Calculated properties

Substitutional In on the Au site (InAu) in Ca2Pd3AuSi4 (P-4m2, #115) (substitution level 1/4) was studied in WC (remark: doubtful: it includes the strain energy of another functional's geometry), where its substitution energy equals 0.95 eV.
W substituting for Mo in Mo3Al2C (P4132) (1 in 12) was studied in r2SCAN+SOC (remark: doubtful: it includes the strain energy of another functional's geometry), where its substitution energy equals 0.33 eV.
Substitutional Sb on the Hg site (SbHg) in Hg2Zn5Se7 (Imm2, #44) (substitution level 1/4) was studied in r2SCAN+D3(BJ) (remark: doubtful: it includes the strain energy of another functional's geometry), where its substitution energy equals 1.96 eV.
Within HSE06, Ge substituting for Bi in BiGaO3 (Pmc21) (1 in 6) is found to have a substitution energy of 0.57 eV.
Within r2SCAN, Te substituting for Cl (next to 1 Na and 1 Sc) in NaScIn2Cl6 (R3) (1 in 18) is found to have a substitution energy of 2.69 eV.
Substitutional N on the C site (NC) (next to 4 Ge) in Ge6Si5C3 (Cm, #8) (substitution level 1/6) was studied in PET-OMat-S (machine-learned potential), where its substitution energy equals -0.41 eV.
Substitutional Sb on the P site (Sb_P) in a sheet of AgP2VS6 (substitution level 1/4) was studied in r2SCAN (remark: not the ground state; doubtful: the reference from which the result counts may be unsound), where its substitution energy equals 1.39 eV.
Within r2SCAN, substitutional Li on the Ga site (LiGa) in Hf2Cu2Ga (P4/mbm, #127) (substitution level 1/6) is found to have a substitution energy of 1.77 eV.
Within MACE-MPA-0 (machine-learned potential), substitutional Ni on the Hf site (NiHf) (4-fold site) in Hf3Si2 (P4/mbm, #127) (substitution level 1/18) is found to have a substitution energy of 1.13 eV.
Substitutional Ti on the In site (TiIn) in HgInAsSe (R3m, #160) (substitution level 1/7) was studied in LDA (remark: doubtful: it includes the strain energy of another functional's geometry), where its substitution energy equals 0.14 eV.
Within SevenNet-l3i5 (machine-learned potential), In substituting for Nb (3-fold site) in Ba5Nb4O15 (P-3m1) (1 in 4) is found to have a substitution energy of 7.81 eV.
Substitutional Li on the Mg site (LiMg) in BaMg2Ge2 (I4/mmm, #139) (substitution level 1/10) was studied in MS2 (remark: doubtful: it includes the strain energy of another functional's geometry), where its substitution energy equals -0.06 eV.
As substituting for Se in stannite Cu2ZnGeSe4 (I-42m) (1 in 16) was studied in PBEsol, where its substitution energy equals 0.85 eV.
Within PET-MAD-S 1.6 (machine-learned potential), substitutional W on the Nb site (WNb) in Ti2NbRuAl4 (Pmmm, #47) (substitution level 1/4) is found to have a substitution energy of 0.53 eV.
Substitutional Ge on the Si site (GeSi) in trimanganese silicide (Mn3Si) (P4/mmm, #123) (substitution level 1/8) was studied in MACE-MPA-0 (machine-learned potential), where its substitution energy equals 0.98 eV.
Within HSE06, La substituting for Y in CrB-type YSi (Cmcm) (1 in 16) is found to have a substitution energy of 0.48 eV.
Within PBEsol, substitutional Se on the Te site (SeTe) in CsTe (Pbam, #55) (substitution level 1/16) is found to have a substitution energy of -0.12 eV.
Substitutional C on the N site (C_N) (site 1 of 3) in VW5N6 (P-6m2, #187) (substitution level 1/24) was studied in HSE06 (remark: doubtful: it includes the strain energy of another functional's geometry), where its substitution energy equals -0.82 eV.
Within LDA, substitutional Sc on the Ba site (ScBa) in ordered Ba0.5Sr0.5Hf0.5Zr0.5O3 (P2_1, #4) (substitution level 1/4) (remark: doubtful: it includes the strain energy of another functional's geometry) is found to have a substitution energy of 2.11 eV.
Within PBEsol, Au substituting for Cu in Ag2CuSnSe4 (I-4) (1 in 4) is found to have a substitution energy of 0.62 eV.
Within PET-OMAD-S (machine-learned potential), Hg substituting for Ga (site 3 of 3) in InGa5Sb6 (P-4m2) (1 in 10) is found to have a substitution energy of 0.77 eV.
Substitutional Ge on the Sn site (GeSn) in D019 Ti3Sn (substitution level 1/6) was studied in PET-OMAD-S (machine-learned potential), where its substitution energy equals -0.35 eV.
Within r2SCAN+SOC, Al substituting for Ga in Y2GaSnGe (P21/m) (1 in 6) (remark: doubtful: it includes the strain energy of another functional's geometry) is found to have a substitution energy of 0.40 eV.
N substituting for S (site 2 of 6) in Mo3SnS6Se2 (P3m1) (1 in 18) was studied in HSE06 (remark: doubtful: it includes the strain energy of another functional's geometry), where its substitution energy equals 2.52 eV.
Substitutional Cu on the Cr site (CuCr) in InCrBF6 (P1, #1) (substitution level 1/4) was studied in r2SCAN, where its substitution energy equals 2.12 eV.
Substitutional La on the Ba site (LaBa) in CsLi2BaBr5 (P4/mmm, #123) (substitution level 1/4) was studied in r2SCAN, where its substitution energy equals 2.00 eV.
Ag substituting for Mg (6-fold site) in Mg2Mo3O8 (P63mc) (1 in 4) was studied in AM05 (remark: doubtful: it includes the strain energy of another functional's geometry), where its substitution energy equals 5.40 eV.
Within r2SCAN, substitutional Bi on the Ni site (BiNi) in HfNi2Si2 (I4/mmm, #139) (substitution level 1/10) is found to have a substitution energy of 6.10 eV.
Within r2SCAN, substitutional Sn on the Ge site (SnGe) in CoNiGe4 (Fmmm, #69) (substitution level 1/16) is found to have a substitution energy of 0.35 eV.
Within PBEsol, substitutional Ge on the P site (GeP) in ordered Ga0.5Al0.5P0.5As0.5 (P3m1, #156) (substitution level 1/9) is found to have a substitution energy of 1.86 eV.
Substitutional Ta on the Zr site (TaZr) in Zr2N2Te (P-3m1, #164) (substitution level 1/12) was studied in HSE06 (remark: doubtful: it includes the strain energy of another functional's geometry), where its substitution energy equals 1.99 eV.
Within HSE06, substitutional N on the C site (NC) (site 6 of 6) in GeSi3C3Sn (P1, #1) (substitution level 1/12) is found to have a substitution energy of -0.31 eV.